When HfFeNi4 in R3m is calculated with rVV10 (remark: doubtful: it includes the strain energy of another functional's geometry), the energy of mixing ΔE_mix (reference states: HfFe5 and HfNi5, both in space group F-43m) is 25.54 meV per atom.